DFT results

| Crystal | Symmetry | Case | Functional | Electron affinity [eV] | measured |
|---|---|---|---|---|---|
| HgGeSb2 | I-42d, tetragonal | (110) facet, 11.2 Å film | GAM | 4.25 | - |
| BaCuBi | I41md | (110) surface, 6.6 Å film | r²SCAN | 2.83 | - |
| ZnLiKTe2 | I-4m2, tetragonal | (100) facet, 4.3 Å film | r²SCAN | 2.40 | - |
| Zn3Sr2O5 | Immm, orthorhombic | (010) facet, 8.4 Å film | r²SCAN | 2.57 | - |
| GaIn2P2Sb | I-4m2, tetragonal | (100) facet, 8.4 Å film | HISS | 3.77 | - |
| AgRbO2 | Cmcm, orthorhombic | (100) facet, 11.6 Å film | r²SCAN | 3.25 | - |
| SrS2 | C2/c | (010) surface, 4.5 Å film | HSE06 | 2.86 | - |
| TlKO2 | R-3m, rhombohedral | (11-20) facet, 6.9 Å film | LAK | 2.93 | - |
| Ba2AuP | R-3m | (11-20) surface, 9.3 Å film | r²SCAN+D3(BJ) | 2.37 | - |
| Al4NP3 | R3m, rhombohedral | (11-20) facet, 3.7 Å film | optB88-vdW | 3.69 | - |
| ordered Cd0.2Zn0.8Se0.4Te0.6 | Cm, monoclinic | (010) facet, 8.5 Å film | optB88-vdW | 3.96 | - |
| Y2MnAsO8 | I-4m2 | (100) surface, 10.6 Å film | HSE06 | 4.71 | - |
| TlRb2Br3 | Immm, orthorhombic | (001) facet, 21.5 Å film | HSE06 | 1.08 | - |
| VScO3 | R-3, rhombohedral | (11-20) facet, 10.3 Å film | HSE06 | 3.21 | - |
| ordered Mg0.5Zn0.5O | Pmmn, orthorhombic | (100) facet, 7.5 Å film | HSE06 | 3.58 | - |
| CuC2NH2Br | - | Te substituting for Br in a sheet, 16.7% Te | HISS | 4.14 | - |
| Mg3HfTi2N6 | C2/m | (010) surface, 9.2 Å film | HSEsol | 2.96 | - |
| In3AsS3 | Cm, monoclinic | (010) facet, 8.1 Å film | PBEsol | 4.43 | - |
| SnO | P212121, orthorhombic | (010) facet, 8.2 Å film | HSE06 | 3.28 | SnO (P4/nmm): electron affinity = 3.8 eV (printed film about 4 nm thick, UPS) |
| antifluorite Rb2O | - | (110) facet, 4.7 Å film | HSE06 | 0.97 | - |
| LiRbGeF6 | P312, trigonal | (11-20) facet, 5.2 Å film | PBEsol | 2.80 | - |
| SnSSe | F-43m, cubic | (110) facet, 9.4 Å film | r²SCAN | 5.02 | - |
| BSe | Fmm2, orthorhombic | atomically thin sheet, 4 layers | revTPSS | 3.11 | - |
| ordered BaSe0.5Te0.5 | P4/mmm, tetragonal | (110) facet, 13.5 Å film | HSE06 | 2.29 | - |